Calculated properties

Formula, System, Functional, Remark, Result
fluorinated monoclinic ZrO2(-111) surface at a F coverage of 18.0 nm⁻², "top Zr atom (originally bonded to already come out onto the surface, 6.4 Å from its site, and has 6 F) carrying 3 NMe2 (the surface has 3 F fewer), on a reconstructed surface, cell area 1.33 nm²", r2SCAN+rVV10, "includes a rearrangement of the surface; the surface has many rebuilt forms, and lower ones may exist; the surface is metastable, as it has a lower form", Bader partial charge on the zirconium atom 2.44 e; total Bader charge on the ligands -1.53 e; outward movement of the Zr atom 0.22 angstrom; shortest zirconium–surface bond length 2.30 angstrom; number of surface atoms still bonded to the Zr atom 3
β-ZrF4(-111), "top Zr atom (originally bonded to 6 F) carrying 1 Cl (the surface has 1 F fewer), 1.80 nm² cell", r2SCAN+rVV10, -, Bader partial charge on the zirconium atom 2.80 e; outward movement of the Zr atom 0.01 angstrom; shortest zirconium–surface bond length 1.98 angstrom; number of surface atoms still bonded to the Zr atom 5
β-ZrF4(100), "top Zr atom (originally bonded to 6 F) carrying 2 HCOO (the surface has 2 F fewer), 1.54 nm² cell", r2SCAN+rVV10, -, Bader partial charge on the zirconium atom 2.89 e; total Bader charge on the ligands -1.33 e; outward movement of the Zr atom 0.12 angstrom; shortest zirconium–surface bond length 2.10 angstrom; number of surface atoms still bonded to the Zr atom 5